Computed values

[MACE-MPA-0 (machine-learned potential)] Ti2AlAuO6 (space group Pmm2), under 5 GPa: volume per atom = 11.6 Å^3/atom